Simulation summary

Compound	Theory	Closest atomic contact across the interface [angstrom]	Interfacial dipole [eV]
cubic TiW(110) [bcc (110)] on top of cubic InSb(110)	r2SCAN+rVV10	2.74	0.627